First-principles data

[r2SCAN] Co1 Sb2 Ti4 (space group I4/mcm): D(EF) with spin-orbit interaction = 0.46 per eV per atom
[r²SCAN+rVV10 shifted to the HSE06 gap] C44H26 (space group P-1): calculated blueshift of the absorption onset from the bandgap = 0.02 eV, optical absorption edge at 10 μm⁻¹ (direct transitions only) = 2.57 eV, α at 589 nm (direct transitions only) = 0.00 per μm, ideal solar cell efficiency for a 0.5 μm thick absorber with direct absorption only = 13.1 %
[r2SCAN] Ag3ZnF8 (space group Cm): dNN(Zn–F) = 1.90 Å, dNN(Ag–F) = 2.01 Å
[r2SCAN] Ca2 Ni1 Zn1 (space group P2_1/m): ΔEf = -0.17 eV/atom
[r2SCAN] As4 Ba2 Mg1 Pd3 (space group P-4m2): absolute value of the nuclear quadrupole coupling constant of magnesium = 0.920 MHz, highest-frequency Mg NQR line = 0.276 MHz
[r²SCAN+rVV10] AgSc2InTe4 (space group Cmcm): mean net atomic charge of Ag from Bader analysis = -0.01 e, mean net atomic charge of Sc from Bader analysis = 1.68 e, mean net atomic charge of In from Bader analysis = 0.58 e, mean net atomic charge of Te from Bader analysis = -0.98 e
[r2SCAN] BaRh3Si2 (space group P6/mmm): ⟨V_Bader⟩(Ba) = 22.4 Å^3, ⟨V_Bader⟩(Rh) = 19.0 Å^3, ⟨V_Bader⟩(Si) = 12.3 Å^3
[r²SCAN+rVV10] C17H19MnO2 (space group P-1): ΔEf = -0.13 eV/atom
[r2SCAN] Mg6Pd3Ag (space group P21/m): ΔEf = -0.48 eV/atom
[r²SCAN+U shifted to the HSE06 gap] Cr1 Cu1 O6 Sb1 (space group P4_2nm): static index of refraction (electronic only) = 2.74, high-frequency dielectric constant = 7.53, real part of the complex refractive index at 589 nm = 3.12, double refraction at long wavelengths = 0.043, optical birefringence at 589 nm = 0.225, optical absorption edge at 1 μm⁻¹ (direct transitions only) = 1.67 eV
[r2SCAN] CmAsO4 (space group I4_1/a): As 4p orbital occupancy per atom = 1.2, occupied As 4p band centre relative to the VBM = -5.14 eV, O 2p orbital occupancy per atom = 4.9, occupied O 2p band centre relative to the VBM = -2.72 eV
[r2SCAN] P4 Pd4 Ti5 (space group I4/m): Fermi-level DOS projected onto Ti 3d orbitals (per eV per Ti atom) = 1.05, Fermi-level DOS projected onto Pd 4d orbitals (per eV per Pd atom) = 0.27, Fermi-level DOS projected onto P 3p orbitals (per eV per P atom) = 0.13
[r2SCAN] K2TlAlF6 (space group R-3): effective mass of electrons in the (001) plane = 1.2 m_e, electron effective mass along [001] = 2.6 m_e
[r²SCAN+rVV10] Cl6 Nb1 Tl2 (space group I4/mmm): mean net atomic charge of Tl from Bader analysis = 0.80 e, mean net atomic charge of Nb from Bader analysis = 2.19 e, mean net atomic charge of Cl from Bader analysis = -0.63 e
[r2SCAN] Mg1 O6 Sr2 Tc1 (space group Fm-3m): site-projected magnetic moment of Tc = 0.58 Bohr magnetons
[r2SCAN] Ni4 Y3 (space group Cmcm): Re εr at 633 nm wavelength = -2.7, Im(ε) at 633 nm = 20
[r²SCAN+U] Ce2 F12 Rb5 (space group C2/m): magnetic polarization J = 0.030 T, electron spin polarisation at εF = 100 %
[HSE06] Ba1 H3 Na1 Pd1 (space group P6_3/mmc): calculated E_gap = 2.34 eV
[r2SCAN] Ca4 Ce1 N8 Pu3 (space group R-3m): dNN(Pu–N) = 2.37 Å, dNN(Ce–N) = 2.41 Å, dNN(Ca–N) = 2.56 Å
[r²SCAN + SOC] C7H18N2 (space group Cmc2_1): valence-band spin splitting = 0.00 meV, energy separation of the spin-split conduction bands = 0.00 meV
[r2SCAN] Ta3Mo2Au (space group P4/mmm): Re εr at 633 nm wavelength = 5.1, Im(ε) at 633 nm = 33
[r²SCAN+rVV10 shifted to the HSE06 gap] As2 Cd1 Cs2 Rb2 (space group R-3m): refractive index perpendicular to the c axis at 589 nm = 2.68, refractive index n in the crystallographic c direction at λ = 589 nm = 3.62
[r²SCAN+U+rVV10] Al1 Cl5 Mn1 (space group C2/c): me* = 1.70 m_e
[r²SCAN+rVV10] Au5 Ba12 Rh1 (space group C2/m): dNN(Ba–Rh) = 3.05 Å, dNN(Ba–Au) = 3.21 Å
[r²SCAN+rVV10] C13H15Cl2NO3Ru (space group P-1): mean net atomic charge of N from Bader analysis = -1.17 e, mean net atomic charge of H from Bader analysis = 0.25 e, mean net atomic charge of Ru from Bader analysis = 1.01 e, mean net atomic charge of C from Bader analysis = 0.10 e, mean net atomic charge of O from Bader analysis = -1.24 e, mean net atomic charge of Cl from Bader analysis = -0.64 e
[r²SCAN+U] Fe1 O6 Sr2 Zr1 (space group Fm-3m): largest spin magnetic moment in an atom-centered sphere = 3.55 Bohr magnetons
[r2SCAN] YVSb3 (space group Pbcm): EFG Vzz (Y) = 2.91 ×10²¹ V/m², asymmetry parameter η of the Y EFG tensor = 0.68, EFG Vzz (V) = -1.31 ×10²¹ V/m², asymmetry parameter η of the V EFG tensor = 0.99, absolute value of the nuclear quadrupole coupling constant of vanadium = 1.65 MHz, highest-frequency V NQR line = 0.317 MHz
[r2SCAN] Pd4 Sc1 Ti1 (space group Cmcm): mean net atomic charge of Sc from Bader analysis = 1.63 e, mean net atomic charge of Ti from Bader analysis = 1.50 e, mean net atomic charge of Pd from Bader analysis = -0.78 e
[r2SCAN] ordered CoSb0.5As0.5 (space group Pmma): dNN(Co–As) = 2.47 Å, dNN(Co–Sb) = 2.50 Å
[r2SCAN] V2MoMn3 (space group P4/mmm): free-carrier plasma frequency = 4.54 eV, root mean square (RMS) electron velocity on the Fermi surface = 3.54 ×10⁵ m/s, interconnect figure of merit ρλ = 9.34 ×10⁻¹⁶ Ω m², minimum plasma frequency = 4.08 eV, largest intraband plasma frequency = 4.76 eV, figure of merit ρλ along the optimal transport axis = 8.56 ×10⁻¹⁶ Ω m²
[r²SCAN+U] Mn2 O9 Ra3 Ru1 (space group R3m): V/N = 14.1 A^3/atom
[r2SCAN] Ag2 Mg9 Sr1 (space group I4_1/amd): ⟨V_Bader⟩(Sr) = 23.8 Å^3, ⟨V_Bader⟩(Mg) = 15.6 Å^3, ⟨V_Bader⟩(Ag) = 58.6 Å^3